{"formula": "OsAl", "sg": "Pm-3m", "case": "Sc impurity, element-rich limits at μi = μi(pure element) or where a vacancy formation energy reaches zero, other compounds neglected", "xc": "PBEsol on r²SCAN geometries", "remark": "the same calculation in r2SCAN missed its lab check; this route is in doubt", "equilibrium Ea for Os-vacancy-assisted diffusion from the ground-state site, Os-rich [eV]": 4.82, "Os-rich equilibrium activation enthalpy of diffusion via V_Al, with its most stable site as the zero of energy [eV]": 6.13, "Al-rich equilibrium activation enthalpy of diffusion via V_Os, with its most stable site as the zero of energy [eV]": 3.48, "equilibrium Ea for Al-vacancy-assisted diffusion from the ground-state site, Al-rich [eV]": 7.61}